{"formula": "InGeSbTe4", "sg": "I-4m2", "observed": "InGeSbTe4 (trigonal): density = 6.4722 g/cm³ (X-ray density from lattice parameters)", "xc": "LDA", "density [g cm⁻³]": 6.593, "nearest-neighbor distance averaged over all atoms [angstrom]": 2.932, "lattice constant a [angstrom]": 5.946, "unit-cell edge length c [angstrom]": 11.68, "average of the 6 shortest interatomic distances from the In site [angstrom]": 2.968}
{"formula": "MgCuGe2O6", "sg": "R3", "case": "at 6 GPa", "xc": "PBEsol", "lattice constant a [angstrom]": 4.917, "unit-cell edge length c [angstrom]": 13.61, "density [g cm⁻³]": 5.755, "nearest-neighbor distance averaged over all atoms [angstrom]": 1.886, "average of the 3 shortest interatomic distances from the Cu site [angstrom]": 1.992}
{"formula": "Zn2Cd2S3Se", "sg": "P3m1", "case": "+1% uniaxial deformation along [0001]", "xc": "HSE06@PBE", "calculated VBM–CBM gap [eV]": 2.1}
{"formula": "WTe2", "case": "freestanding sheet, strained +0.5% along both in-plane axes", "xc": "r²SCAN", "calculated minimum direct energy gap [eV]": 1.069}
{"formula": "ZnMg2CdO4", "sg": "Amm2", "case": "ε_biax = -1.2% in the (001) plane", "xc": "PBEsol", "lattice constant a [angstrom]": 3.291, "b-axis length [angstrom]": 7.793, "unit-cell edge length c [angstrom]": 8.309, "density [g cm⁻³]": 4.526, "nearest-neighbor distance averaged over all atoms [angstrom]": 1.978, "d_min(Zn–first shell) [angstrom]": 1.987}
{"formula": "beta-GaNi", "xc": "PBE", "K_0 [GPa]": 152}
{"formula": "Pt2CoFe", "sg": "Cmmm", "case": "+4.5% [001]/[010] shear strain", "xc": "r²SCAN", "DOS within ~0.4 eV of E_F [states/eV per atom]": 0.663, "electron spin polarization in an energy window around E_F [%]": -56.66, "maximum atom-resolved spin moment [μB]": 3.341, "strain energy [meV atom⁻¹]": 9.396, "shear stress τ [GPa]": 4.921}
{"formula": "HfSi2O6", "sg": "C222", "xc": "PBEsol", "remark": "without LO-TO splitting", "ω_max(Γ) [cm-1]": 1148}
{"formula": "CdBaF4", "sg": "R-3m", "xc": "PBEsol", "remark": "doubtful", "unit-cell edge length c [angstrom]": 19.68}
{"formula": "Si6CGe5", "sg": "P3m1", "case": "at a pressure of 4 GPa", "xc": "MACE-MPA-0 (machine-learned potential)", "volume per atom [Å^3/atom]": 19}
{"formula": "CdGeN2", "sg": "P21/c", "case": "lattice parameters set to ZnGeN2 values", "xc": "PBE", "calculated VBM–CBM gap [eV]": 1.2}
{"formula": "Ta2O3Se", "sg": "P3m1", "xc": "MACE-MPA-0 (machine-learned potential)", "remark": "doubtful: it includes the strain energy of another functional's geometry", "formation enthalpy [eV per atom]": -1.9}
{"formula": "CrSeO6", "sg": "Pmma", "xc": "PET-OMat-S (machine-learned potential)", "volume per atom [Å^3/atom]": 16}
{"formula": "B3V3N8", "sg": "P-6", "case": "-1.5% uniaxial deformation along [1-100]", "xc": "PET-MAD-S 1.6 (machine-learned potential)", "strain energy [meV atom⁻¹]": 1.586, "uniaxial stress (tension positive) [GPa]": -3.568}
{"formula": "MgCuS2", "sg": "C2/m", "xc": "PBEsol", "volume per atom [Å^3/atom]": 17}
{"formula": "antifluorite Rh2P", "xc": "LDA", "DOS within ~0.2 eV of E_F [states/eV per atom]": 0.308, "avg. Fermi velocity v_F [10⁵ m/s]": 8.813}
{"formula": "AgIrMoW", "sg": "Pmm2", "case": "+0.8% uniaxial deformation along [100]", "xc": "LDA", "calculated VBM–CBM gap [eV]": 0.0}
{"formula": "FeCrBAs", "sg": "Pmn21", "xc": "PET-OMat-S (machine-learned potential)", "volume per atom [Å^3/atom]": 11}
{"formula": "NiMo", "sg": "R-3m", "xc": "EAM (force field)", "remark": "without LO-TO splitting", "ω_max(Γ) [cm-1]": 242}
{"formula": "α-AlNaH4", "case": "ε_biax = -4.5% in the (001) plane, all other strains zero", "xc": "PBE", "nearest-neighbor distance averaged over all atoms [angstrom]": 1.736, "d_min(Al–first shell) [angstrom]": 1.630, "d_max from Al to its first coordination shell [angstrom]": 1.630}
{"formula": "Ti2SrBaO6", "sg": "P4/mmm", "case": "-0.5% uniaxial deformation along [001]", "xc": "PET-OMat-S (machine-learned potential)", "strain energy [meV atom⁻¹]": 0.256, "uniaxial stress (tension positive) [GPa]": -1.257}
{"formula": "Cu2Ru4Ta3Ti3", "sg": "P-3m1", "case": "ε_biax = +2.4% in the (0001) plane, all other strains zero", "xc": "r²SCAN", "remark": "doubtful: the average over energy may be far from the value at the Fermi level itself, and can even change the other way", "DOS within ~0.4 eV of E_F [states/eV per atom]": 0.552}
{"formula": "NiRu3", "sg": "Cmc21", "xc": "PBEsol", "DOS within ~0.2 eV of E_F [states/eV per atom]": 1.089}
{"formula": "Ga4As3P", "sg": "P-43m", "xc": "r²SCAN", "K_0 [GPa]": 76}